DFT results

r2SCAN meta-GGA run on Pd5AgAu2 in Pbam finished: Pd 4d PDOS at E_F (states/eV/Pd atom) = 0.92, Ag 4d PDOS at E_F (states/eV/Ag atom) = 0.088, Au 5d PDOS at E_F (states/eV/Au atom) = 0.13
r2SCAN+U run on Tl3Mo10O30 in C2/m finished: Tl 6s PDOS at E_F (states/eV/Tl atom) = 0.00, Tl 6p PDOS at E_F (states/eV/Tl atom) = 0.00, Mo 4d PDOS at E_F (states/eV/Mo atom) = 0.034, O 2p PDOS at E_F (states/eV/O atom) = 0.006
r2SCAN meta-GGA run on Ba4Mg3Au in No. 123 finished: Ba 5d PDOS at E_F (states/eV/Ba atom) = 1.22, Au 5d PDOS at E_F (states/eV/Au atom) = 0.062
r2SCAN meta-GGA run on ThRu2GeSi in No. 107 finished: Th 6d PDOS at E_F (states/eV/Th atom) = 0.55, Th 5f PDOS at E_F (states/eV/Th atom) = 0.22, Ru 4d PDOS at E_F (states/eV/Ru atom) = 0.42, Ge 4s PDOS at E_F (states/eV/Ge atom) = 0.023, Ge 4p PDOS at E_F (states/eV/Ge atom) = 0.20, Si 3p PDOS at E_F (states/eV/Si atom) = 0.15
r2SCAN meta-GGA run on ScGaAl in No. 71 finished: Sc 3d PDOS at E_F (states/eV/Sc atom) = 0.64, Ga 4s PDOS at E_F (states/eV/Ga atom) = 0.024, Ga 4p PDOS at E_F (states/eV/Ga atom) = 0.15, Al 3p PDOS at E_F (states/eV/Al atom) = 0.19
r2SCAN meta-GGA run on Ca16Mg12Al in No. 8 finished: Ca 3d PDOS at E_F (states/eV/Ca atom) = 0.77, Al 3p PDOS at E_F (states/eV/Al atom) = 0.68
r2SCAN meta-GGA run on CaMg2Rh3O8 in No. 160 finished: Ca 3d PDOS at E_F (states/eV/Ca atom) = 0.014, Rh 4d PDOS at E_F (states/eV/Rh atom) = 0.26, O 2p PDOS at E_F (states/eV/O atom) = 0.050
r2SCAN meta-GGA run on Ca2Ru2Zn15 in R-3m finished: Ca 3d PDOS at E_F (states/eV/Ca atom) = 0.48, Ru 4d PDOS at E_F (states/eV/Ru atom) = 1.21, Zn 3d PDOS at E_F (states/eV/Zn atom) = 0.010